Calculated properties

Compound, Symmetry, Case, Functional, Result
L12 MnNi₃, Pm3̄m, "Zn atom occupying a Mn lattice site, substituted fraction x = 1/8", PBEsol+DMFT, max. long-lived d moment (PM state) 3.431 μB; maximum equal-time d-shell moment 3.617 μB
Fe₆Si₆Y(101̄1), P6/mmm, 7.4 Å thick film, PBEsol+DMFT, max. long-lived d moment (PM state) 1.778 μB; maximum equal-time d-shell moment 2.312 μB
PdAgF4, C2/m, "(100) surface, 10.7 Å film", PBEsol+DMFT, max. long-lived d moment (PM state) 1.598 μB; maximum equal-time d-shell moment 1.724 μB
Co₃GaMg₂(101̄0), P6₃/mmc, 8.4 Å thick film, PBEsol+DMFT, max. long-lived d moment (PM state) 0.843 μB; maximum equal-time d-shell moment 1.510 μB; quasiparticle mass renormalisation 2.376